Zr3CuP (Cmcm) was studied in DFT (PBEsol), where its K<sub>0</sub> equals 115 GPa.